According to CHGNet 0.3.0 (machine-learned potential), BaVRuO6 (P312) (remark: not the ground state) has a lowest Γ-point phonon frequency excluding acoustic modes (imaginary reported as negative) of 70.36 cm⁻¹.

At the r²SCAN level, Fe2GeSi (P4/mmm) shows a lowest Γ-point phonon frequency excluding acoustic modes (imaginary reported as negative) of 164.4 cm⁻¹.

According to MACE-MPA-0 (machine-learned potential), V4Mo4Cr (I4/mmm) has a lowest Γ-point phonon frequency excluding acoustic modes (imaginary reported as negative) of 162.1 cm⁻¹.

At the SevenNet-0 (machine-learned potential) level, TiW2NbO8 (Cmmm) (remark: doubtful: it relaxed to a cell whose proportions differ from the given one's by over 8%) shows a lowest Γ-point phonon frequency excluding acoustic modes (imaginary reported as negative) of -106.7 cm⁻¹.

At the MACE-MPA-0 (machine-learned potential) level, YRh2Zn2 (P4/mbm) shows a lowest Γ-point phonon frequency excluding acoustic modes (imaginary reported as negative) of 15.54 cm⁻¹.

At the PET-MAD-S 1.6 (machine-learned potential) level, Sc6Sb5Te (C2/m) shows a lowest Γ-point phonon frequency excluding acoustic modes (imaginary reported as negative) of 53.79 cm⁻¹.

At the GGA-PBEsol level, Mg3RhCu2 (P-3m1) shows a lowest Γ-point phonon frequency excluding acoustic modes (imaginary reported as negative) of 91.58 cm⁻¹.

According to rigid-ion Morse (force field), Sc2Zr2O7 (C2/m) has a lowest Γ-point phonon frequency excluding acoustic modes (imaginary reported as negative) of -113.8 cm⁻¹.

At the SevenNet-0 (machine-learned potential) level, Hf3TiP4 (P3m1) shows a lowest Γ-point phonon frequency excluding acoustic modes (imaginary reported as negative) of 67.48 cm⁻¹.

According to EAM (force field), Fe2PtNi (I4/mmm) has a lowest Γ-point phonon frequency excluding acoustic modes (imaginary reported as negative) of 137.8 cm⁻¹.

According to GGA-PBEsol, Pt4AgZn5 (P4/mmm) has a lowest Γ-point phonon frequency excluding acoustic modes (imaginary reported as negative) of 38.36 cm⁻¹.

According to GGA-PBEsol, LaPd2SbP (P4/nmm) has a lowest Γ-point phonon frequency excluding acoustic modes (imaginary reported as negative) of 38.19 cm⁻¹.